cubic NaLaRuH6 in F-43m by CAM-B3LYP -> calculated largest gap near EF 6.881 eV, calculated gap between the highest occupied and lowest unoccupied levels 6.881 eV
rhombohedral V2ZnN in R-3m, neutral antisite vanadium on the Zn sublattice, 28-atom cell, μi = μi(pure element) by HSE06 (remark: doubtful: it includes the strain energy of another functional's geometry) -> defect formation energy -0.53 eV
La2GaAl2Ge in P-6m2, (11-20) surface, 8.6 Å film by TM -> workfunction 3.81 eV
pyrite-type PbO2 in Pa-3, Ga substituting for Pb, 1 in 8 by N12 -> total spin magnetic moment of the cell 1.032 Bohr magnetons, max. atomic spin moment ms 0.135 Bohr magnetons
Ba3Ag4In2 in C2/m by PBEsol -> V/N 28.9 Å³ per atom
Sr2AuZn4Sn3 in C222, Ag substituting for Zn (site 2 of 3), 1 in 12 by r²SCAN+rVV10 -> mean density of states in a window of roughly ±0.4 eV centred on EF 0.314 states/eV per atom
SrSi2-type BaSi2, La-on-Ba substitution (La_{Ba}), substituted fraction x = 1/8 by LDA (remark: doubtful: it includes the strain energy of another functional's geometry) -> substitution energy E_sub 0.05 eV
CoCuF6 in C2/m by rVV10 -> mean density of states in a window of roughly ±0.4 eV centred on EF 0.523 states/eV per atom, spin polarization ratio near the Fermi energy -86.74 %, max. atomic spin moment ms 0.809 Bohr magnetons
orthorhombic Zn3In2Ge3N8 in Cmm2, neutral In vacancy defect (Vac_{In}) (site 1 of 2), 32 atoms per supercell by r2SCAN (remark: doubtful: the cell, or its vacuum, may be too small for this result) -> mean density of states in a window of roughly ±0.4 eV centred on EF 0.148 states/eV per atom
monoclinic HfNb2Mo8 in C2/m by r2SCAN -> mean density of states in a window of roughly ±0.4 eV centred on EF 0.569 states/eV per atom
cubic Ag3AsO4 in P-43n by MVS (remark: doubtful: the average over energy may be far from the value at the Fermi level itself, and can even change the other way) -> mean density of states in a window of roughly ±0.4 eV centred on EF 0.161 states/eV per atom
tetragonal IrB in P4/nmm by r²SCAN+SOC -> mean density of states in a window of roughly ±0.2 eV centred on EF 0.295 states/eV per atom, mean carrier speed at the Fermi energy 5.489 10⁵ m/s
rhombohedral Mg2CdZn4O7 in R3m, neutral Zn vacancy defect (Vac_{Zn}) (site 1 of 4), 42-atom cell, μi = μi(pure element) by PET-OMat-S (machine-learned potential) -> defect formation energy 5.48 eV
monoclinic Y3Ga2Ge2 in C2/m by r2SCAN -> Ge–neighbour distance averaged over the 9 closest atoms 3.000 Å
orthorhombic Sc4Sb3S in Cmmm by vdW-DF3-opt2 -> calculated band gap 0.00 eV
tetragonal Ir2PdZn4 in I4/mmm by OFR2 -> mean density of states in a window of roughly ±0.4 eV centred on EF 0.253 states/eV per atom